First-principles data

- trigonal Al$_2$CoCuNi (space group P3m1, trigonal), platinum substitutional on copper, on 1 of 6 sublattice sites: SCAN+rVV10 electronic density of states near the Fermi level (within about 0.4 eV) 0.594 states/eV per atom
- tetragonal Al$_5$RuSc (space group P4/mmm, tetragonal), platinum substitutional on ruthenium, on 1 of 4 sublattice sites: DFT-r2SCAN electronic density of states near the Fermi level (within about 0.4 eV) 0.313 states/eV per atom
- trigonal Mo$_2$S$_3$Se$_5$Ta$_2$ (space group P3m1, trigonal): SCAN electronic density of states near the Fermi level (within about 0.4 eV) 0.358 states/eV per atom
- tetragonal Ge$_2$Hf$_2$Ru (space group P4/mbm, tetragonal), neutral hafnium vacancy defect, periodic cell with 30 atoms: rev-vdW-DF2 electronic density of states near the Fermi level (within about 0.4 eV) 0.484 states/eV per atom
- monoclinic O$_6$Ti$_3$V (space group Pm, monoclinic): DFT-HSE06 electronic density of states near the Fermi level (within about 0.4 eV) 0.087 states/eV per atom, spin polarization P close to the Fermi level -79.99 %, maximum atom-resolved spin moment 1.780 Bohr magnetons
- tetragonal Cu$_4$Nb (space group I4/m, tetragonal): r²SCAN+rVV10 electronic density of states near the Fermi level (within about 0.4 eV) 0.557 states/eV per atom
- rhombohedral Ni$_2$RhSc$_4$Zn (space group R$\bar{3}$m, rhombohedral): r²SCAN+rVV10+SOC electronic density of states near the Fermi level (within about 0.4 eV) 0.611 states/eV per atom
- monoclinic Au$_2$NiPdSn$_4$ (space group P2/m, monoclinic), germanium substitutional on tin (6-fold site), on 1 of 16 sublattice sites: DFT-r2SCAN electronic density of states near the Fermi level (within about 0.4 eV) 0.386 states/eV per atom
- tetragonal CaCuO$_2$ (space group P4/mmm, tetragonal), fluorine substitutional on oxygen, on 1 of 16 sublattice sites: DFT-PBEsol electronic density of states near the Fermi level (within about 0.4 eV) 0.163 states/eV per atom
- hexagonal tantalum(IV) carbide (TaC) (space group P$\bar{6}$2m, hexagonal): DFT-r2SCAN electronic density of states near the Fermi level (within about 0.4 eV) 0.510 states/eV per atom
- tetragonal dinickel silicide (Ni$_2$Si) (space group I4/mmm, tetragonal): DFT-r2SCAN electronic density of states near the Fermi level (within about 0.4 eV) 0.516 states/eV per atom
- monoclinic C$_3$SiV$_6$ (space group P2$_1$/m, monoclinic), bismuth substitutional on silicon, on 1 of 4 sublattice sites: OFR2 electronic density of states near the Fermi level (within about 0.4 eV) 0.681 states/eV per atom